Computed values

* wurtzite zinc monoxide (space group P6_3mc), Cr substitutional on Zn, charge +1, spin 3/2, about Cs symmetry, nucleus: Cr with 4 O at 1.88 to 1.92 Å, part of the defect and with the most spin: r2SCAN on HSE06 geometries (remark: transition-metal guests' couplings missed their lab check; the orbital term is left out, and may be large; in a test radical the isotropic part was over 25% off the all-electron value) isotropic ⁵³Cr hyperfine coupling a 23.9 MHz, axial ⁵³Cr hyperfine coupling b (A∥ = a + 2b) 3.64 MHz
* α-aluminum(III) oxide, Cr substitutional on Al, charge -1, spin 2, about C1 symmetry, nucleus: Cr with 6 O at 1.97 to 2.20 Å, part of the defect and with the most spin: DD-PBE0 on HSE06 geometries (remark: transition-metal guests' couplings missed their lab check; the orbital term is left out, and may be large) isotropic ⁵³Cr hyperfine coupling a 33.3 MHz, axial ⁵³Cr hyperfine coupling b (A∥ = a + 2b) 7.08 MHz